Calculated properties

1. monoclinic lead lutetium tantalate (Pb2LuTaO6) [No. 14]: G0W0 with spin-orbit coupling calculated VBM–CBM gap 3.92 eV